Simulation summary

Ge3SiC2 (P3m1, trigonal) | SCAN | computed band gap: 0.0 eV
PbSiF6 (R-3, rhombohedral), +0.5% biaxial strain in the (10-10) plane | HSE06@PBE | computed band gap: 7.3 eV
CuSbC2O6 (R-3, rhombohedral), at 3 GPa | PBEsol | computed band gap: 1.1 eV
NaLaTi2O6 (I-42m, tetragonal), +4.5% shear strain between [110] and [001] | LDA | computed band gap: 2.0 eV
K2TlInO2Se2 (Pmm2, orthorhombic) | PBEsol | computed band gap: 0.0 eV
InGa5N6 (Cm, monoclinic), -1% biaxial strain in the (001) plane | HSE06@PBE | computed band gap: 2.5 eV
HfSnS3Se (Cm, monoclinic), -1% biaxial strain in the (001) plane | PBE+D3(BJ) | computed band gap: 0.0 eV
MgCdHfGeO6 (R3, rhombohedral) | TASK | computed band gap: 4.7 eV